Calculated properties

- AlGaAs (12.5% Al)/In0.125Ga0.875As0.6875Sb0.3125 heterojunction (substrate: GaAs(001)): HSE06 + spin-orbit coupling Ec(In0.125Ga0.875As0.6875Sb0.3125) - Ec(Al0.125Ga0.875As) -0.101 eV, Ev(Al0.125Ga0.875As) - Ev(In0.125Ga0.875As0.6875Sb0.3125) -0.593 eV, calculated energy gap of Al0.125Ga0.875As 1.44 eV, calculated energy gap of In0.125Ga0.875As0.6875Sb0.3125 0.745 eV
- V2AlC(0001)/Ta3N5(110) stack: r2SCAN+rVV10 shortest interfacial contact distance 1.89 Å, interfacial dipole 0.590 eV
- RbTmO2(10-14)/Dy2O3(110): r2SCAN+rVV10 with HSE06 band edges (remark: 4f levels left out) Ev(RbTmO2) - Ev(Dy2O3) 0.391 eV, Ec(RbTmO2) - Ec(Dy2O3) 0.0152 eV
- Ni(001)–HfO2(210) (polar orthorhombic hafnia structure) interface: r2SCAN+rVV10 (remark: this method failed a lab check: a work of adhesion's change between two substrates) work of separation 1.67 J m⁻², effective work of adhesion min(W_sep, 2γ_metal) 1.67 J m⁻², angle of contact 115 °
- Zr contact to ZnTe(001): r2SCAN with HSE06 band edges (remark: this method failed a lab check: a barrier's change between two contacts on one III–V crystal; this method failed a lab check: a barrier's change between two nitrides or other such compounds on Si or Ge) Schottky barrier Φn 1.07 eV, Schottky barrier Φp 0.886 eV
- amorphous SiO2/HfO2 stack with an oxide layer whose cations are 75% tantalum and 25% tungsten: DFT (r2SCAN) (remark: a learned potential made the glass) ΔVt -0.271 V, extra thickness 3.59 Å, (E − E_crystalline oxide) per cation 0.183 eV
- RhGe contact to InGaAs2(001): r2SCAN with HSE06 band edges (remark: this method failed a lab check: a barrier's change between two contacts on one III–V crystal; this method failed a lab check: a barrier's change between two nitrides or other such compounds on Si or Ge) Schottky barrier Φn 0.0566 eV, Schottky barrier Φp 0.462 eV
- LaSn3(111)/hexagonal BN(0001) stack: r2SCAN+rVV10 shortest interfacial contact distance 3.70 Å, interfacial dipole 0.591 eV
- TaN(10-10) (P-6m2)/ZnTe(110) stack: r2SCAN+rVV10 (remark: this method failed a lab check: work of separation) work of separation 0.440 J m⁻²
- RbDyO2(10-14)/Dy2O3(110): r2SCAN+rVV10 with HSE06 band edges (remark: 4f levels left out) Ev(RbDyO2) - Ev(Dy2O3) 0.212 eV, Ec(RbDyO2) - Ec(Dy2O3) -0.243 eV
- HfS2(0001)/SnS2(0001): r2SCAN+rVV10 with HSE06 band edges Ev(HfS2) - Ev(SnS2) 0.388 eV, Ec(HfS2) - Ec(SnS2) -0.0488 eV
- polar orthorhombic ZrO2(110)/BaI2(101): r2SCAN+rVV10 with HSE06 band edges Ev(ZrO2) - Ev(BaI2) -1.60 eV, Ec(ZrO2) - Ec(BaI2) -5.96e-05 eV
- Fm-3m ZrN(100) on P4/mmm Ba2Nb5O9(001): r2SCAN+rVV10 work of separation 1.43 J m⁻², shortest interfacial contact distance 2.29 Å, ΔΦ (ZrN relative to Ba2Nb5O9) -0.942 eV
- NaI(100)/Rb2CaH4(001), coincidence cell 2: r2SCAN+rVV10 with HSE06 band edges Ev(NaI) - Ev(Rb2CaH4) -0.888 eV, Ec(NaI) - Ec(Rb2CaH4) -0.847 eV
- cubic ThIn3 (Pm-3m, #221): DFT (r2SCAN) G 36 GPa, Young's modulus E 92 GPa
- Fd-3m ZrMo2(111) on R-3c GaF3(01-12): r2SCAN+rVV10 with HSE06 band edges (remark: this method failed a lab check: a barrier's change between two metals on one substrate) Schottky barrier Φn 0.668 eV, Schottky barrier Φp 7.09 eV